GaGeO3 (space group P-31m), Si substituting for Ga, 1 in 6 by MS2 (remark: doubtful: it includes the strain energy of another functional's geometry) => substitution energy -0.32 eV
monoclinic In1 S1 Sb1 (space group C2/m, No. 12), nanosheet, 2-layer by rVV10 => average electron effective mass 0.20 m_0
tetragonal Au2 Ir1 Sc1 (space group P4/mmm, No. 123), neutral Ir on the Au site (Ir_Au), supercell size: 32 atoms, reference: pure elements by MACE-MPA-0 (machine-learned potential) => formation energy 0.00 eV
hexagonal Co1 Ti5 (space group P6₃/mmc, No. 194) by BEEF-vdW (remark: doubtful: it includes the strain energy of another functional's geometry) => E_f -0.08 eV/atom
triclinic Ga5 In3 S4 Se4 (space group P1, No. 1), substitutional Sb on the S site (Sb_S) (site 2 of 4), 1 out of 8 by HSE06+D3(BJ) => calculated max. energy gap near EF 0.751 eV, calculated HOMO-LUMO gap 0.000 eV
Pt4Cu (space group R-3m), (10-11) surface, 9.4 Å film by PBEsol => calculated VBM–CBM gap 0.00 eV
tetragonal SrRuO₃ (space group I4/mcm, No. 140), substitutional Sc on the Ru site (Sc_Ru), 1 out of 8 by PBEsol => D(E) averaged from about 0.4 eV below to about 0.4 eV above EF 0.507 states/eV per atom, spin polarization P close to the Fermi level -5.28 %, M_tot per cell 11.53 Bohr magnetons, largest local magnetic moment (spin contribution) 1.173 Bohr magnetons
tetragonal Mg1 Y2 (space group P4/mmm, No. 123), (110) slab, t_film = 10.3 Å by mBEEF => E_vac − EF 3.26 eV
TaNi2Al3 (space group P4/mmm) by WC (remark: doubtful: it includes the strain energy of another functional's geometry) => E_f -0.54 eV/atom
A15 Ta by vdW-DF-cx => calculated VBM–CBM gap 0.00 eV [measured: Ta (phase not stated): band gap = 0 eV (a metal, no gap)]
Ba3Ti4O9 (space group R-3m), Cs substituting for Ba (12-fold site), 1 in 6 by PBEsol => D(E) averaged from about 0.4 eV below to about 0.4 eV above EF 0.453 states/eV per atom, spin polarization P close to the Fermi level 15.45 %, M_tot per cell 4.304 Bohr magnetons, largest local magnetic moment (spin contribution) 0.469 Bohr magnetons
monoclinic Ag1 S2 (space group P2/c, No. 13) by r2SCAN+D3(BJ)-ATM => calculated max. energy gap near EF 0.938 eV, calculated HOMO-LUMO gap 0.000 eV
1T-SnSe₂, substitutional Mo on the Sn site (Mo_Sn), 1 out of 9 by r2SCAN+rVV10 => lattice constant a 3.826 Å, unit cell dimension c 6.146 Å, ⟨dNN⟩ (dopant site, 6-fold coordination) 2.561 Å, relative change in volume per atom -1.586 %
tetragonal Al1 Ga1 Rh12 Zr2 (space group I4/mmm, No. 139) by PBEsol => D(E) averaged from about 0.4 eV below to about 0.4 eV above EF 0.871 states/eV per atom, mixing energy relative to ZrRh₆Ga and ZrRh₆Al in the P4/mmm structure -1.102 meV per atom
AgSnBi (space group R-3m), (11-20) surface, 9.0 Å film by N12 => E_vac − EF 3.99 eV
trigonal In6 Mg1 Sn2 (space group P-3m1, No. 164), (0001) slab, t_film = 9.9 Å by PBEsol (remark: doubtful) => D(E) averaged from about 0.2 eV below to about 0.2 eV above EF 0.650 states/eV per atom
monoclinic C3 Ge1 Si4 (space group Pm, No. 6), neutral C on the Si site (C_Si) (next to 3 C and 1 Ge), 32-site supercell by optB88-vdW (remark: doubtful: a reported test of magnetic order or of stability may not show what is said of it) => D(E) averaged from about 0.4 eV below to about 0.4 eV above EF 0.080 states/eV per atom
rhombohedral Si1 Te1 (space group R-3m, No. 166), nanosheet, 1 layer thick by r2SCAN+rVV10 => cleaving energy 0.30 J/m²
rhombohedral In1 N7 Sc6 (space group R-3, No. 148), neutral H interstitial (Hᵢ), supercell size: 28 atoms, reference: pure elements by SevenNet-l3i5 (machine-learned potential) => formation energy 1.25 eV
orthorhombic Al1 Y2 (space group Pnma, No. 62) by HSE06 => calculated VBM–CBM gap 0.00 eV
rhombohedral Ac1 Cs1 Te2 (space group R-3m, No. 166), (11-20) slab, t_film = 7.2 Å by PET-OMat-S (machine-learned potential) => surface energy per unit area 0.40 J/m²
tetragonal F5 Mn1 Rb2 (space group P4/mmm, No. 123) by B3PW91 (remark: not the ground state) => magnetic moment per atom 0.50 μB/atom
rhombohedral Fe3 Ni1 (space group R-3m, No. 166), (0001) slab, t_film = 4.8 Å by LDA (remark: doubtful: it includes the strain energy of another functional's geometry) => surface energy per unit area 3.37 J/m²
hexagonal Mo1 S2 Se2 V1 (space group P-6m2, No. 187), neutral Mo on the Se site (Mo_Se), supercell size: 24 atoms, reference: pure elements by r2SCAN (remark: doubtful: it includes the strain energy of another functional's geometry) => formation energy 3.73 eV
fluorite-type CoSi₂, substitutional Cr on the Si site (Cr_Si), 1 out of 16 by BEEF-vdW => D(E) averaged from about 0.4 eV below to about 0.4 eV above EF 0.397 states/eV per atom
orthorhombic N1 Nb3 Si1 (space group Cmcm, No. 63), (110) slab, t_film = 12.5 Å by optB88-vdW (remark: doubtful: it includes the strain energy of another functional's geometry) => surface energy per unit area 2.53 J/m²
tetragonal Au1 Ga2 Mn1 Rh4 (space group P4/mmm, No. 123), neutral missing Au atom (v_Au), 32-site supercell by PBEsol+DMFT => largest lasting magnetic moment of any d shell in the paramagnetic regime 3.358 Bohr magnetons, maximum short-time (τ = 0) d-shell moment 3.578 Bohr magnetons
Mg4Ga2N (space group I41/amd), neutral Mg vacancy (9-fold site), 28-atom cell by HSE06 => D(E) averaged from about 0.4 eV below to about 0.4 eV above EF 0.214 states/eV per atom
Cr4Sn (space group I4/m) by r2SCAN => lattice constant a 6.598 Å, unit cell dimension c 2.983 Å, density ρ 8.355 g/cm³, mean nearest-neighbor separation 2.508 Å, average distance from Sn to its 14 nearest neighbors 2.770 Å
tetragonal Ni2 Pd1 Pt2 Ru1 (space group I-4m2, No. 119) by PBEsol => B0 260 GPa
cubic Hg1 Pd1 (space group P2₁3, No. 198), (001) slab, t_film = 13.0 Å by HSE12 => E_vac − EF 4.39 eV
tetragonal Al1 Zn7 (space group I4/mmm, No. 139), (100) slab, t_film = 9.7 Å by r2SCAN+D3(BJ) => surface energy per unit area 1.35 J/m²